{"formula": "pristine Mo(110)", "case": "surface Mo atom (bonded to 10 Mo, and to 2 C and Pt of the adsorbate; 0.1 Å above the adsorbate-free surface's top heavy atom) beside intact adsorbed Pt(MeCp)Me3, coverage 0.89 per nm²", "xc": "r2SCAN ΔSCF on r2SCAN+rVV10 geometries", "remark": "its lab check passed, but had no case like this; partly dissociated, with a bond stretched by over 18%", "core-level Mo 3d5/2 binding energy (from the Fermi level, calibrated to one measured line) [eV]": 227.98, "core-level Mo 3d5/2 binding-energy shift (relative to the substrate's own line) [eV]": 0.08, "initial-state part of the Mo 3d5/2 shift (relative to the substrate's own line) [eV]": 0.21, "final-state (screening) part of the Mo 3d5/2 shift (relative to the substrate's own line) [eV]": -0.13}